{"formula": "CaLaAuCu", "sg": "#156", "xc": "GGA-PBEsol", "E_form [eV atom⁻¹]": -0.33}
{"formula": "Zr4SnC2Sb", "sg": "#187", "xc": "mBEEF", "E_form [eV atom⁻¹]": -0.90}
{"formula": "GeSi7C8", "sg": "#216", "xc": "vdW-DF2", "E_form [eV atom⁻¹]": -0.17}
{"formula": "ScTaAl4", "sg": "F-43m", "xc": "PET-OMat-S (machine-learned potential)", "E_form [eV atom⁻¹]": -0.34}